Computed values

Task: estimate the r2SCAN result for W_Pb in tetragonal TiPbO3.
Answer: distance between W and its nearest neighbor O in the +4 charge state 1.95 Å, off-center displacement of W (charge state +4) 0.44 Å, distance between W and its nearest neighbor O in the +3 charge state 2.07 Å, off-center displacement of W (charge state +3) 0.25 Å, distance between W and its nearest neighbor O in the +2 charge state 1.98 Å and off-center displacement of W (charge state +2) 0.57 Å

Task: estimate the r2SCAN result for W on Te's site in alpha-TeO2 (P41212).
Answer: distance between W and its nearest neighbor O in the +2 charge state 1.74 Å, off-center displacement of W (charge state +2) 0.12 Å, distance between W and its nearest neighbor O in the 0 charge state 1.73 Å and off-center displacement of W (charge state 0) 0.17 Å

Q: What does HSE06 give for W_i in TiZrPb2O6 (R3m)?
A: The distance between W and its nearest neighbor O in the -2 charge state is 2.13 Å.

Task: estimate the HSE06 result for W_i in trigonal NbLiO3.
Answer: distance between W and its nearest neighbor O in the +4 charge state 1.95 Å, distance between W and its nearest neighbor O in the +1 charge state 2.04 Å and distance between W and its nearest neighbor O in the 0 charge state 2.09 Å

Task: estimate the r2SCAN result for W_i in HfSiO4 (I41/amd).
Answer: distance between W and its nearest neighbor O in the -1 charge state 2.15 Å, distance between W and its nearest neighbor O in the -2 charge state 2.16 Å and distance between W and its nearest neighbor O in the -4 charge state 2.17 Å

Q: What does r2SCAN give for W on Y's site in YAG (Y3Al5O12) (Ia-3d)?
A: The distance between W and its nearest neighbor O in the +3 charge state is 2.04 Å, the off-center displacement of W (charge state +3) is 0.01 Å, the distance between W and its nearest neighbor O in the 0 charge state is 2.24 Å, the off-center displacement of W (charge state 0) is 0.00 Å, the distance between W and its nearest neighbor O in the -1 charge state is 2.26 Å and the off-center displacement of W (charge state -1) is 0.18 Å.

Task: estimate the HSE06 result for W_Y in cubic Y2O3 (8a site, CN = 6 (O), d_avg = 2.28 Å).
Answer: distance between W and its nearest neighbor O in the 0 charge state 2.19 Å, off-center displacement of W (charge state 0) 0.00 Å, distance between W and its nearest neighbor O in the -1 charge state 2.18 Å and off-center displacement of W (charge state -1) 0.19 Å

Q: What does r2SCAN give for W_i in monoclinic Ga2O3?
A: The distance between W and its nearest neighbor O in the +6 charge state is 1.78 Å, the distance between W and its nearest neighbor O in the +5 charge state is 1.94 Å, the distance between W and its nearest neighbor O in the +4 charge state is 1.99 Å, the distance between W and its nearest neighbor O in the +3 charge state is 1.99 Å and the distance between W and its nearest neighbor O in the +2 charge state is 1.99 Å.

Q: What does r2SCAN give for W_i in hexagonal GeO2 (remark: the guest may have taken a host atom's site; this charge state isn't settled)?
A: The distance between W and its nearest neighbor O in the +6 charge state is 1.76 Å.

Task: estimate the HSE06 result for interstitial W in rutile TiO2 (P42/mnm) (remark: the guest may have taken a host atom's site; this charge state isn't settled).
Answer: distance between W and its nearest neighbor O in the +6 charge state 1.78 Å and distance between W and its nearest neighbor O in the +4 charge state 1.84 Å

Q: What does r2SCAN give for W_Hf in ordered Hf0.5Zr0.5O2 (Cmmm) (remark: this charge state isn't settled)?
A: The distance between W and its nearest neighbor O in the -2 charge state is 2.02 Å and the off-center displacement of W (charge state -2) is 0.14 Å.

Task: estimate the DD-RSH-CAM result for interstitial W in Dy2O3 (Ia-3).
Answer: distance between W and its nearest neighbor O in the 0 charge state 2.27 Å

Task: estimate the r2SCAN result for W_i in ceria (CeO2) (Fm-3m).
Answer: distance between W and its nearest neighbor O in the +6 charge state 1.84 Å, distance between W and its nearest neighbor O in the +4 charge state 2.12 Å, distance between W and its nearest neighbor O in the +3 charge state 2.16 Å and distance between W and its nearest neighbor O in the +2 charge state 2.19 Å

Q: What does HSE06 give for W_i in A-type La2O3?
A: The distance between W and its nearest neighbor O in the +6 charge state is 1.92 Å, the distance between W and its nearest neighbor O in the +4 charge state is 2.08 Å, the distance between W and its nearest neighbor O in the +2 charge state is 2.21 Å, the distance between W and its nearest neighbor O in the +1 charge state is 2.23 Å and the distance between W and its nearest neighbor O in the 0 charge state is 2.26 Å.

Task: estimate the DD-RSH-CAM result for W_Si in Si2ON2 (Cmc21).
Answer: distance between W and its nearest neighbor O in the -2 charge state 1.70 Å, off-center displacement of W (charge state -2) 0.77 Å, distance between W and its nearest neighbor O in the -3 charge state 1.97 Å and off-center displacement of W (charge state -3) 0.66 Å

Q: What does DD-RSH-CAM give for W_i in alpha-Al2O3 (remark: the guest may have taken a host atom's site)?
A: The distance between W and its nearest neighbor O in the +5 charge state is 1.82 Å, the distance between W and its nearest neighbor O in the +4 charge state is 1.90 Å and the distance between W and its nearest neighbor O in the +3 charge state is 2.01 Å.

Task: estimate the HSE06 result for W_i in trigonal YOF (remark: this charge state isn't settled).
Answer: distance between W and its nearest neighbor O in the +6 charge state 1.90 Å, distance between W and its nearest neighbor O in the +5 charge state 1.90 Å, distance between W and its nearest neighbor O in the +4 charge state 2.05 Å, distance between W and its nearest neighbor O in the +3 charge state 2.17 Å, distance between W and its nearest neighbor O in the +2 charge state 2.22 Å and distance between W and its nearest neighbor O in the +1 charge state 2.22 Å

Task: estimate the HSE06 result for W_i in monoclinic ZrO2.
Answer: distance between W and its nearest neighbor O in the 0 charge state 2.09 Å

Task: estimate the DD-RSH-CAM result for W_Sc in bixbyite Sc2O3 (8a site, CN = 6 (O), d_avg = 2.12 Å).
Answer: distance between W and its nearest neighbor O in the 0 charge state 2.14 Å, off-center displacement of W (charge state 0) 0.00 Å, distance between W and its nearest neighbor O in the -1 charge state 2.13 Å and off-center displacement of W (charge state -1) 0.20 Å

Q: What does r2SCAN give for W_Sn in rutile SnO2 (P42/mnm) (remark: this charge state isn't settled)?
A: The distance between W and its nearest neighbor O in the +1 charge state is 1.96 Å and the off-center displacement of W (charge state +1) is 0.00 Å.

Q: What does HSE06 give for interstitial W in ZrSiO4 (I41/amd)?
A: The distance between W and its nearest neighbor O in the +6 charge state is 1.75 Å, the distance between W and its nearest neighbor O in the +5 charge state is 1.76 Å, the distance between W and its nearest neighbor O in the +3 charge state is 2.02 Å, the distance between W and its nearest neighbor O in the +2 charge state is 2.07 Å, the distance between W and its nearest neighbor O in the +1 charge state is 2.13 Å and the distance between W and its nearest neighbor O in the 0 charge state is 2.12 Å.